Computed values

GaOF (space group #59) / r2SCAN+rVV10 / shortest Ga–F distance: 1.92 angstrom / shortest Ga–O distance: 1.93 angstrom
pyrargyrite Ag3SbS3 / r2SCAN+rVV10 / band gap pressure coefficient: -110 meV/GPa / theoretical band gap volume deformation potential: 3.92 eV / theoretical hydrostatic deformation potential of the lowest direct gap (dE/d ln V): 4.00 eV / bulk modulus B: 35.6 GPa
scandium indium oxide Sc3InO (space group #74) / r2SCAN / C11: 186 GPa / C12: 69.7 GPa / C13: 47.9 GPa / C22: 185 GPa / C23: 60.1 GPa / C33: 154 GPa
sodium lithium lanthanum chloride Na2LiLaCl6 (space group #146) / r2SCAN+rVV10 shifted to the HSE06 gap / refractive index in the long-wavelength limit: 1.65 / electronic dielectric constant: 2.74 / index of refraction at 589 nm: 1.67 / optical birefringence (λ → ∞): 0.006 / birefringence value (Δn) at λ = 589 nm: 0.006 / Abbe number V_d: 47
LiRuBr6 (space group C2/m) / r2SCAN+rVV10 / 4d orbital population per Ru atom (occupied states): 6.4 / occupied Ru 4d band center relative to the valence band maximum: -3.56 eV / 4p orbital population per Br atom (occupied states): 5.3 / occupied Br 4p band center relative to the valence band maximum: -1.85 eV
CuAuIn2S4 (space group Fmm2) / r2SCAN+SOC / VB spin splitting: 19 meV / linear spin-splitting coefficient for holes: 0.30 eV Å / spin-splitting energy ΔE (CB): 0.00 meV / coefficient α of the linear-in-k spin splitting in the conduction band: 0.09 eV Å
bismuth nickel manganese oxide Bi2NiMnO6 (space group #146) / r2SCAN+U / E_hull: 17 meV/atom / crystal density: 8.80 g/cm3 / formation energy E_f calculated with spin–orbit coupling (SOC): -1.400 eV atom⁻¹
platinum zinc silicide Pt3ZnSi5 (space group #15) / r2SCAN / abs. cross section per particle volume (small sphere in water, 400–700 nm): 22 μm²/μm³ / abs. cross section per particle volume (small sphere in water, 700–1350 nm): 7.1 μm²/μm³
Rb3KTe2 (space group P-4m2) / r2SCAN+rVV10 / enthalpy of formation: -1.19 eV atom⁻¹
intermetallic CrCu3Au12 (space group #123) / r2SCAN+SOC / magnetocrystalline anisotropy constant: 0.20 MJ/m³ / magnetic anisotropy ΔE: 0.32 meV per magnetic atom / spin magnetization μ₀M: 0.19 T
intermetallic Ba4Sn2Bi5 (space group #10) / r2SCAN+rVV10 / theoretical band-gap energy: 0.00 eV
intermetallic Ba3SrIn4 (space group #123) / r2SCAN / shortest Sr–In distance: 3.52 angstrom / shortest Ba–In distance: 3.67 angstrom